Simulation summary

According to GGA-PBEsol, an As_Ge center in Hf2Ti2GeSi7 (space group C2, monoclinic) (1 in 4) has a substitution energy of -0.36 eV.
According to AM05, an As_Bi center in InBi (space group P4/nmm, tetragonal) (1 in 16) (remark: doubtful: it includes the strain energy of another functional's geometry) has a substitution energy of 0.17 eV.
According to SevenNet-0 (machine-learned potential), Cd substituting for Ir in IrO2 (space group P42/mnm) (1 in 8) has a substitution energy of 0.14 eV.
At the DFT-LDA level, Ge substituting for Ag in α′-Ag3In (space group Pm-3m) (1 in 24) (remark: doubtful: it includes the strain energy of another functional's geometry) shows a substitution energy of 0.52 eV.
At the GGA-PBEsol level, Hf substituting for Nb in Nb2MoZn (space group P4/mmm) (1 in 16) shows a substitution energy of -0.34 eV.
According to MS-B86bl, Ba substituting for La (13-fold site) in La6CoTe2 (space group P31m) (1 in 18) (remark: doubtful: it includes the strain energy of another functional's geometry) has a substitution energy of 0.67 eV.
According to HSE, an In_Cu center in delafossite CuAlO2 (space group R-3m, rhombohedral) (1 in 7) (remark: doubtful: it includes the strain energy of another functional's geometry) has a substitution energy of 1.46 eV.
At the r²SCAN level, a Bi_Zn center in ZnInGeAs3 (space group Cm, monoclinic) (1 in 6) shows a substitution energy of 2.28 eV.
At the GGA-PBEsol level, an As_S center in PtRh2S4 (space group I41/amd, tetragonal) (1 in 16) shows a substitution energy of 0.51 eV.
At the SOGGA level, a Cu_Pd center (site 4 of 4) in YPd9In2 (space group P4/mmm, tetragonal) (1 in 18) (remark: doubtful: it includes the strain energy of another functional's geometry) shows a substitution energy of 0.28 eV.
According to r²SCAN+D4, a Zn_In center (site 7 of 8) in In8Te3Se3S2 (space group Pm, monoclinic) (1 in 16) has a substitution energy of 0.74 eV.
At the HSE level, a Pb_V center in A15 V3Pt (1 in 24) (remark: doubtful: the cell isn't fully relaxed) shows a substitution energy of 2.04 eV.
According to GGA-PBEsol, a P_S center in Ta2NbIn2S6 (space group C2, monoclinic) (1 in 18) has a substitution energy of 1.59 eV.
At the mBEEF level, Pd substituting for Sb (6-fold site) in Sb4Te3 (space group R-3m) (1 in 16) (remark: doubtful: it includes the strain energy of another functional's geometry) shows a substitution energy of -0.25 eV.
At the DFT-LDA level, a Bi_Cd center in CdHg2Zn2S5 (space group R3m, rhombohedral) (1 in 4) (remark: doubtful) shows a substitution energy of 2.28 eV.
According to GGA-PBEsol, a S_Cl center (site 1 of 2) in FrAuCl3 (space group I4/mmm, tetragonal) (1 in 24) has a substitution energy of 2.29 eV.